DFT results

InGaZnO₄ (space group P2/m), vacancy–Ga defect pair (VIn–GaZn), ordered-cation cell, In site, coordination number 6 (O), d_avg = 2.19 Å, M = 2 μB (q = 0), M = 1 μB (q = -1) / HISS (remark: one charge is never the lowest (negative U); the same atoms are lower as another defect; this method missed its lab check) / E(0/−1) - E_VBM: 1.35 eV / E_CBM - E(0/−1): 2.69 eV
OH on S's site in free-standing monolayer WSSe (Janus 2H) / r²SCAN+rVV10 with spin–orbit coupling (remark: such values missed their lab check) / E(+1/0) - E_VBM: 1.08 eV / E_CBM - E(+1/0): 0.50 eV / Fermi-level position of the +1/0 charge-state transition, with the vacuum level as zero: -4.35 eV / E(0/−1) - E_VBM: 1.86 eV / E_CBM - E(0/−1): -0.28 eV / Fermi-level position of the 0/-1 charge-state transition, with the vacuum level as zero: -3.57 eV
diamond cubic Si (space group Fd3̄m), O–Te defect pair (Oᵢ–Te_Si), net spin moment: 0 μB for charge +2, 1 μB for charge +1 / DD-r²SCAN / E(+2/+1) - E_VBM: 0.71 eV / E_CBM - E(+2/+1): 0.44 eV
Al₇BN₈ (space group Cm), interstitial Co (Coᵢ), ordered alloy / r²SCAN with HSE06 band edges (remark: a lower state may be missing; less sure for a partly filled d or f shell; an unsure finite-size correction; the host's gap may be too narrow) / E(+3/+1) - E_VBM: 0.76 eV / E_CBM - E(+3/+1): 4.33 eV
interstitial Sb in amorphous La₂O₃, mean of per-cell minimum-energy sites / DD-PBE0 on r²SCAN geometries (remark: not checked against measurements; a learned potential made the glass; this method may prefer other sites; charge or spin leaves the guest in some cells; an electronic state is unsure; a charge between them is left out, as it didn't stay on the guest) / E(+5/+3) - E_VBM: 1.56 eV
anatase TiO₂ (space group I4₁/amd), Gd substituting for Ti (GdTi) / HSE06 (remark: the host's gap is unsure; not checked against measurements; 4f levels left out) / E(+2/+1) - E_VBM: 0.89 eV / E_CBM - E(+2/+1): 2.79 eV / E(+1/−1) - E_VBM: 1.18 eV / E_CBM - E(+1/−1): 2.50 eV
ZrSiO₄ (space group I4₁/amd), Y–F defect pair (YZr–FO), lowest-energy structure taken separately for each charge / DD-r²SCAN (remark: not checked against measurements) / E(+1/0) - E_VBM: 0.61 eV / pressure dependence of the (+1/0) level above E_V, d(E_T − E_V)/dP: -12 meV/GPa / pressure coefficient of the depth of the (+1/0) charge transition level below the conduction band edge: 38 meV/GPa
cubic Sc2O3 (space group Ia-3), Si on O's site / r²SCAN with HSE06 band edges (remark: an unsure finite-size correction; the host's gap may be too narrow; the carriers probably lie mostly on the host's atoms) / E(+4/+3) - E_VBM: 3.53 eV / E_CBM - E(+4/+3): 2.17 eV